First-principles data

crystal & symmetry & case & theory & remark & result \\
\hline
substitutional Al at the Ir site 0.8 Å below the Si-terminated IrSi(011) surface & - & shortest axis b, longest axis c & rev-vdW-DF2 & - & vertical offset of Al above the highest atoms of the clean substrate -0.82 Å; shift of Al from its lattice site 0.33 Å; Al–Si NN distance 2.49 Å; Al–Ir NN distance 2.65 Å; Bader charge of the aluminum atom 1.86 e; maximum relaxation distance of any host atom 0.43 Å \\
decomposition of adsorbed SiOC(CH$_{3}$)(CHC(CH$_{3}$)(O)) to adsorbed acetylacetonate and adsorbed atomic silicon on the (0001) surface of ruthenium & - & acac: acetylacetonate & r²SCAN+rVV10//rev-vdW-DF2 & the same calculation in rev-vdW-DF2 missed its lab check & forward barrier E$_{a}$,fwd, referenced to the adsorbed reactant 0.56 eV \\
silanol-terminated alpha-quartz SiO$_{2}$(0001) (9.7 OH nm⁻², all geminal) & - & ordered monolayer of the aminosilane C15H35NSi (O-H* + R-SiMe2(NMe2) → O-SiMe2R* + HNMe2, R = undecyl) & BEEF-vdW on rev-vdW-DF2 geometries & this kind of calculation missed its lab check & most favourable monolayer density in terms of energy per molecule (of 1.95, 2.44 and 3.25) 1.95 molecules/nm² \\
cubic Ir & Fm$\bar{3}$m, #225 & random distribution of interstitial boron, c = 5.8/100 per lattice site & GGA-PBEsol & - & atomic RMSD from ideal lattice sites 0.08 Å; largest principal strain against the perfect crystal at equal volume (in any cell, uncertain by up to 2 points) 0.1 %; average interstitial–Ir coordination number 6 \\
reaction MoI* → Mo* + I* on Mo/N-terminated β-Mo2N(001) & - & - & optB88-vdW//rev-vdW-DF2 & this method puts whole depositions too far uphill & energy of reaction with all species adsorbed separately -0.10 eV \\
aqueous-phase ligand exchange [Cu(H$_{2}$O)$_{4}$]⁺ + HS⁻ → [Cu(HS)(H$_{2}$O)] + 3 H$_{2}$O & - & ligand, in any protonation state: sulfide & LC-ωPBE-D3(BJ)/SMD//B3LYP-D4 with no outer waters & the same calculation in ωB97M-V/SMD missed its lab check; the method's mean absolute error on like measurements is 8.8 log units & binding constant expressed as log10 K at 25 °C 21.9 \\
hydroxylated monoclinic HfO2(-111), with 2.3 terminal OH and 2.3 bridging OH per nm² & - & surface Hf atom (bonded to 7 O, and to F of the adsorbate; 1.9 Å below the adsorbate-free surface's top heavy atom) beside intact adsorbed WF6, coverage 0.76 per nm² & HSE06 ΔSCF on r²SCAN+rVV10 geometries & its lab check passed, but had no case like this; its calibration, in a metal, may not carry over; less sure for a transition metal in a compound & Hf 4f7/2 binding energy (referenced to the vacuum level of the adsorbate-free surface, calibrated to one measured line) 21.76 eV \\
added Ga atom in a-Si$_{2}$N$_{2}$O & - & charge 0 e, most stable site in each amorphous cell, cell-averaged & r²SCAN & not checked against measurements; a learned potential made the glass; the guest binds to a flaw of the glass in some cells; an electronic state is unsure & E$_{sol}$ (ref. bulk Ga) 1.42 eV; E$_{sol}$ (ref. free Ga atom) -1.42 eV \\
Hf$_{0.5}$Zr$_{0.5}$O$_{2}$ in the monoclinic P21/c structure, Sc content 6.25% of cation sites, oxygen-vacancy content 1.56% compensating and 1.56% uncompensated, per oxygen site & - & stress-free, Hf$_{15}$Zr$_{15}$Sc$_{2}$O$_{62}$ SQS supercell, one configuration & HSE06 on r²SCAN+rVV10 geometries & not checked against measurements & relative energy (polar Pca2_1 phase = 0) -59.2 meV per formula unit \\
gas-phase reaction InMe3(PMe3) → InMe3 + PMe3 & - & - & ωB97M(2)//PBE0-D3(BJ) & this method missed its lab check & bond dissociation enthalpy at 298 K 68.8 kJ/mol \\
bare amorphous InGaZnO4 & - & surface Ga atom (bonded to 3 O, and to N of the adsorbate; 1.9 Å below the adsorbate-free surface's top heavy atom) beside reacted ZrCp(NMe2)3 (split into C9H17N2Zr (on O and Zn) and C2H6N (on Ga)), coverage 0.86 per nm² & r²SCAN on r²SCAN+rVV10 geometries & one small patch, and a learned potential made the glass; other products may be lower & net Bader charge of the gallium atom in the ground state 1.80 e; Bader charge of Ga with the core hole (hole charge included) 2.17 e \\
hydroxylated monoclinic ZrO2(-111), with 4.5 bridging OH per nm² & - & surface Zr atom (bonded to 6 O, and to O of the adsorbate; 1.3 Å below the adsorbate-free surface's top heavy atom) beside reacted H2O2 (split into HO2 (on Zr) and H (on O)), coverage 0.75 per nm² & r²SCAN ΔSCF on r²SCAN+rVV10 geometries & its lab check passed, but had no case like this; other products may be lower; less sure for a transition metal in a compound & ΔBE(Zr 3d5/2) vs. the substrate peak 0.44 eV; initial-state contribution to the substrate-referenced zirconium 3d5/2 binding-energy shift 0.37 eV; final-state component of the Zr 3d5/2 CLS (referenced to the substrate line) 0.07 eV \\
c-BAs & - & chromium atom occupying a boron lattice site (CrB), charge state +1, 2 unpaired electrons, free-carrier scattering neglected & PBEsol (partly with r²SCAN force constants) + T-matrix and Boltzmann transport & the same calculation in r2SCAN missed its lab check on dopants that give free carriers; leaves out scattering by the defect's spin or reorientation; from a small supercell, whose images affect the defect strongly & defect concentration giving Δκ$_{L}$/κ$_{L}$,0 = −10% at 300 K 4.7e+17 cm⁻³; defect concentration giving Δκ$_{L}$/κ$_{L}$,0 = −50% at 300 K 5.1e+18 cm⁻³ \\
amorphous SiO2 with one OH group to six Si (modelled as Si36O75H6) & - & reaction Si-OH + NH3 → Si-NH2 + H2O of one molecule with one Si-OH bond, at one 1.61 Å bond picked as typical, with the attacked Si bonded to 4 O, and the leaving O to 1 H and 1 Si at an angle of 123° to the bond, in the product & r²SCAN+rVV10 & the glass is a bond-switching model & Bader charge on the attacked Si atom 3.24 e; Bader charge of the molecule-derived N -1.68 e \\
gas-phase ion-pair formation e⁻ + InMe2(SH) → InMe2⁺ + SH⁻ + e⁻ & - & - & ωB97M-V//ωB97X-D3(BJ) & not checked against measurements & thermochemical threshold at 0 K 6.98 eV \\
N on O's site in amorphous Ga-Zn oxide (Ga:Zn = 2:1) & - & at an O site originally bonded to Ga at 1.86 Å, Ga at 1.92 Å, Ga at 2.02 Å & HISS & a learned potential made the glass; not checked against measurements, and a related check on crystals missed; a single hole may be bound too weakly; one site in one model; includes a lasting rearrangement of the glass & donor ionization energy (+/0) 2.12 eV; donor level (+/0) above E$_{v}$ 1.58 eV \\
Lu-doped polar orthorhombic ZrO$_{2}$ (Pca2₁) with Lu on 6.25% of cation sites and charge-compensating vacancies on 1.56% of O sites & - & stress-free, Zr$_{30}$Lu$_{2}$O$_{63}$ SQS supercell, one configuration & DFT-LDA & - & tr(ε^S)/3 (static, relative) 24.5; low-frequency dielectric constant along [100], the long axis, at constant strain 20.9; κ along b (static, fixed strain) 26.0; static dielectric constant parallel to the polarization axis c at constant strain 26.7 \\
tetragonal CaCu$_{2}$Ge$_{2}$ & I4/mmm, #139 & J ⟂ [1$\bar{1}$0] within the (110) surface plane, single crystal, Fuchs-Sondheimer-type diffuse surfaces with p = 0 & r²SCAN + a Boltzmann size-effect model & not checked against measurements; its bulk resistivity comes from a calculation that missed its lab check & resistivity of a 5 nm wide square wire at 295 K 22.1 uOhm cm; resistivity of a 10 nm wide square wire at 295 K 14.9 uOhm cm; resistivity of a 20 nm wide square wire at 295 K 11.0 uOhm cm \\
Hf$_{0.5}$Zr$_{0.5}$O$_{2}$ with the monoclinic P21/c crystal structure & - & stress-free, Hf$_{16}$Zr$_{16}$O$_{64}$ SQS supercell, one configuration & GGA-PBEsol & - & short lattice constant of the pseudocubic cell 5.112 Å; intermediate pseudocubic lattice constant 5.194 Å; long-axis lattice parameter of the pseudocubic cell 5.283 Å \\
first transition state in the aqueous cleavage of the Si-O bond of Si(OH)3-OPO(OH)2 (a cluster model of phosphosilicate glass) by water & - & 3 further explicit waters, in pure water, associative path; at this point: Si-O forms & B3LYP-D4/C-PCM & - & r(Si–O_leaving) 1.698 Å; unsigned wavenumber of the imaginary mode 101 cm-1; forming Si–O bond distance 2.320 Å; angle between the forming bond and the leaving-group bond 176 ° \\
fluorine incorporated in place of oxygen in an amorphous In-Ga-O network (In-to-Ga ratio of 1 to 5) & - & for E$_{F}$ at the conduction band minimum and ½F$_{2}$ and ½O$_{2}$ reservoirs, at the oxygen site formerly bound to gallium at 1.82 and 1.85 Å and indium at 2.13 Å & HSE06 (relaxed in HSE06) & a learned potential made the glass; not checked against measurements; one site in one model & formation energy in charge state +1 0.19 eV \\
decomposition of surface-bound SiClI to SiI* and Cl* on Ru/Si-terminated CsCl-type RuSi (110) & - & - & r²SCAN+rVV10//rev-vdW-DF2 & the same calculation in rev-vdW-DF2 missed its lab check & forward barrier E$_{a}$,fwd, referenced to the adsorbed reactant 0.57 eV \\
H-terminated Si(001)-(2×1) & - & neutral Ge atom on Si's site, slab model with a 2.36 nm² lateral cell & RPBE//r²SCAN+rVV10 & r2SCAN+rVV10 missed its lab check & segregation energy from layer 9 to layer 6, negative if favorable 0.00 eV \\
Sn on the Si site at the (110) twin boundary in MnP-type NiSi & - & solute coverage 2.94 atoms/nm² & r²SCAN & - & minimum Sn-Ni internuclear distance 2.46 Å; minimum Sn-Si internuclear distance 2.76 Å; Bader-analysis charge state of the tin solute (negative = electrons gained) 0.55 e; grain boundary expansion relative to the clean boundary, measured along the boundary normal 0.21 Å \\
F⁻-induced Ge–Si bond scission in the SiGe model cluster Ge(SiH$_{3}$)F$_{2}$-SiH$_{3}$ in water & - & plus 3 explicit H2O, etchant conc. 1 M, proceeding associatively & r²SCAN-D4/SMD//B3LYP-D4 & this method missed its lab check & Gibbs free energy of intermediate 3 (bond cleaved, new group on the central atom) relative to the separated reactants at 25 °C 116.5 kJ/mol; relative free energy of the product complex (PC) at 25 °C, with the sum of the isolated reactants set to zero -29.3 kJ/mol \\
monoclinic ordered In$_{0.125}$Al$_{0.875}$N & Cm, #8 & chromium atom occupying an indium lattice site (CrIn), alloy with an ordered atomic arrangement & HSE & this method missed its lab check on levels & zero-phonon line (ZPL) for hole capture at q = 0 2.52 eV; reorganisation energy λ for hole capture by a centre of charge 0 0.81 eV; average phonon energy ⟨ħω⟩ for hole trapping at a defect of charge 0 84 meV; lower bound on the HR factor for hole capture at charge 0 9.6; classical energy barrier for hole capture by multiphonon emission at charge 0 0.90 eV; free-to-bound emission peak (radiative hole capture, initial q = 0) 1.71 eV \\
single gas-phase pair of neutral Ne and V atoms & - & pair energy minus the sum of the isolated-atom energies, lowest state found & scalar-relativistic MP2 & not checked against measurements & potential energy of interaction with the atoms 0.9 Å apart 69.43 eV; potential energy of interaction with the atoms 1 Å apart 46.48 eV; potential energy of interaction with the atoms 1.1 Å apart 30.55 eV; potential energy of interaction with the atoms 1.2 Å apart 19.54 eV; potential energy of interaction with the atoms 1.3 Å apart 12.45 eV; potential energy of interaction with the atoms 1.4 Å apart 7.987 eV \\
B2 HfRu & - & crystal structure from r2SCAN & HSE & - & ρ₀λ product (constant mean free path approximation) 27.0 ×10⁻¹⁶ Ω m² \\
Si vacancy close to the interface of a Si$_{0.75}$Ge$_{0.25}$ epilayer pseudomorphically strained to Si(001) & - & 0.7 Å from interface 1 on the Si$_{0.75}$Ge$_{0.25}$ side, at a site with 1 Ge and 3 Si nearest neighbours & HSE & one site in one model; this method missed its lab check & thermodynamic charge transition level ε(0/-1) referenced to the Si$_{0.75}$Ge$_{0.25}$ valence band maximum 0.48 eV; (0/-1) charge transition level below the CBM of Si$_{0.75}$Ge$_{0.25}$ 0.43 eV; energy of the 0/-1 charge transition level above the valence-band maximum of silicon 0.74 eV; thermodynamic transition level (0/-1), energy below the conduction band minimum of Si 0.39 eV; thermodynamic charge transition level ε(-1/-2) referenced to the Si$_{0.75}$Ge$_{0.25}$ valence band maximum 0.69 eV; (-1/-2) charge transition level below the CBM of Si$_{0.75}$Ge$_{0.25}$ 0.22 eV \\
the gas-phase dissociative ionization e⁻ + Sb(OH) → Sb⁺ + OH + 2 e⁻ & - & - & r²SCAN-D4//ωB97X-D3(BJ) & not checked against measurements; an atom's spin-orbit lowering may be too small & thermochemical threshold at 0 K 11.91 eV \\
otherwise bromine-terminated Si(001) 2x1 surface & - & reaction GeH4(g) → GeH3* + H* (dissociative adsorption) at the two atoms of one dimer (bare Si and bare Si), slab model with a 2.36 nm² lateral cell & transition-state theory on rev-vdW-DF2//r²SCAN+rVV10 & r2SCAN+rVV10 missed its lab check on barriers & log10 k$_{ads}$→TS (k in s⁻¹) at 800 °C 11.3; log10 k$_{ads}$→TS (k in s⁻¹) at 1000 °C 11.5 \\
CH$_{4}$ adsorbate on OH/NH-terminated β-Si$_{3}$N$_{4}$(0001) (6.0 OH nm⁻², 6.0 NH nm⁻²) & - & molecularly adsorbed at 0.67 per nm² & r²SCAN+rVV10 & the surface is metastable, as it has a lower form & substrate deformation energy E$_{def}$,sub 0.00 eV; energy cost of distorting the adsorbate from its free geometry to its adsorbed geometry 0.00 eV; interaction energy (E$_{int}$) of the distorted fragments, adsorbate and surface -0.17 eV; dispersion component of the adsorption energy from the nonlocal correlation functional -0.12 eV; adsorption ΔZPE 0.04 eV; highest normal-mode wavenumber of the adsorbate in the harmonic approximation 3153 cm-1 \\